DFT results

DD-PBE0 on HSE06 geometries gives the (Zn_Si + V_Si) complex in elemental silicon (charge -2, spin 1, about C3v symmetry, nucleus: Si with 4 Si at 2.36 to 2.37 Å, 3.98 Å from the atom with the most spin, mean of 6 alike) a net spin on the atom (in its Voronoi cell) of 0.029 electrons.

r2SCAN on HSE06 geometries predicts that a Cr_Si center in 4H-carborundum (4H polytype, charge +1, spin 1/2, on the hexagonal site of Si, about C1 symmetry, nucleus: C with 1 Cr at 1.89 Å and 3 Si at 1.90 to 1.92 Å, 1.89 Å from the atom with the most spin, mean of 3 alike) has a net spin on the atom (in its Voronoi cell) of -0.040 electrons.

r2SCAN on HSE06 geometries predicts that an Al_Hf center in monoclinic hafnium(IV) oxide (charge +1, spin 1, about C1 symmetry, nucleus: Hf with 7 O at 2.01 to 2.29 Å, 4.08 Å from the atom with the most spin) (remark: a lower, rearranged state exists) has a net spin on the atom (in its Voronoi cell) of -0.012 electrons.

DD-PBE0 on HSE06 geometries predicts that B on Si's site next to C on Si's site in alpha-quartz SiO2 in P3221 (charge 0, spin 1/2, about C1 symmetry, nucleus: Si with 4 O at 1.61 to 1.62 Å, 4.08 Å from the atom with the most spin) has a net spin on the atom (in its Voronoi cell) of 0.001 electrons.

DD-PBE0 on HSE06 geometries gives a Fe_Si center in β-trisilicon tetranitride (charge -2, spin 2, about Cs symmetry, nucleus: Si with 4 N at 1.65 to 1.75 Å, 2.99 Å from the atom with the most spin) a net spin on the atom (in its Voronoi cell) of 0.008 electrons.